DFT results

Hf3ZrAu4Al4 (Imm2, No. 44) by r2SCAN meta-GGA (remark: doubtful: the reference from which the result counts may be unsound) => energy of mixing from ZrAuAl and HfAuAl in the P-6m2 structure -0.572 meV/atom